Computed values

With r2SCAN+rVV10, we obtain for initially bare amorphous InGaZnO4, after replacing 3.4 O per nm² by 2 Br each (1.16 nm² cell) (remark: a rebuilt layer, which a real surface needn't reach; from a provisional projection; one patch of a glass that a learned potential made) a baseline mean ICOHP per surviving In–O back bond, prior to modification, surface In that goes on to bond 3 added Br of -3.42 eV and a mean ICOHP per intact In–O back bond in the modified surface, surface In carrying 3 added Br of -3.51 eV. Calculations on restructured clean m-HfO₂(001) after adsorption of 8.5 HBr molecules per nm² (cell area 1.05 nm²) with r2SCAN+rVV10 (remark: a rebuilt layer, which a real surface needn't reach; from a provisional projection) yield an initial mean ICOHP of the Hf–O back bonds that survive modification, for surface Hf that ends up lifted and bonded to 5 added Br of -7.50 eV and an ICOHP on the modified surface averaged over the intact backbonds to O neighbors of a raised surface Hf bearing 5 added Br of -4.18 eV.